According to PET-MAD-S 1.6 (machine-learned potential), HgTe (F-43m) (-3% biaxial strain in the (110) plane, other dimensions held) has an energy relative to the unstrained cell of 17.70 meV/atom and a mean in-plane stress, positive in tension of -2.916 GPa.

At the PET-MAD-S 1.6 (machine-learned potential) level, FGeSr (R-3m) ([1-100], [11-20] shear strain component = +6.75%) shows an energy relative to the unstrained cell of 11.52 meV/atom and a shear stress of 2.500 GPa.